Simulation summary

Task: estimate the diffusion Monte Carlo on cohesion (with LDA's fixed nodes, against r2SCAN+rVV10) result for Li₄BaAs₂ in R-3m.
Answer: DMC correction to E_coh -0.08 eV per atom

Task: estimate the r²SCAN result for Zr5ZnPb3 in P63/mcm.
Answer: theoretical density 9.57 g/cm3, energy relative to competing phases -62 meV atom⁻¹, atomisation energy per atom 4.70 eV per atom and density of states at the Fermi energy 0.62 per eV per atom

Task: estimate the r²SCAN result for Y₃C₂ in P-3m1.
Answer: theoretical density 4.54 g/cm3, energy relative to competing phases 11 meV atom⁻¹, atomisation energy per atom 5.95 eV per atom and density of states at the Fermi energy 0.33 per eV per atom

Q: What does r2SCAN+rVV10 give for the (011) face of calcium orthotellurate in P2₁/c?
A: The specific surface energy is 1.48 J m⁻².

Q: What does r²SCAN give for the (001) face of Ba₂Ru₂O₇ in Ima2?
A: The specific surface energy is 0.66 J m⁻².

Q: What does r²SCAN give for the (11-2) face of W₄MoO₁₂ in C2/m?
A: The specific surface energy is 0.95 J m⁻².

Q: What does r2SCAN+rVV10 give for CaSbO2Cl in P21/m?
A: The B_0 is 53 GPa.

Q: What does r²SCAN give for Zr₇Ir₃ in P6₃mc (remark: the crystal is unstable)?
A: The energy released on H₂ uptake is 2.52 eV per molecule.

Q: What does diffusion Monte Carlo on cohesion (with LDA's fixed nodes, against r2SCAN) give for Ba₂P₇Cl in P2₁/m?
A: The DMC correction to E_coh is -0.04 eV per atom.

Q: What does r²SCAN give for Fe₅Ge₂ in R-3m?
A: The magnetic moment is 1.80 Bohr magnetons per atom.

Q: What does r²SCAN give for Ti₂TlC in P6₃/mmc?
A: The elastic shear modulus is 97 GPa and the tensile modulus is 234 GPa.

Task: estimate the r²SCAN result for YHf₃N₄ in R-3m.
Answer: magnetic moment 0.00 Bohr magnetons per atom